Computed values

Nb<sub>12</sub>CuPb<sub>3</sub> (Fm-3) by HSEsol (remark: doubtful: it includes the strain energy of another functional's geometry) → enthalpy of mixing ΔH<sub>mix</sub> from the Pm-3n end members Nb<sub>3</sub>Cu and Nb<sub>3</sub>Pb 42.73 meV/atom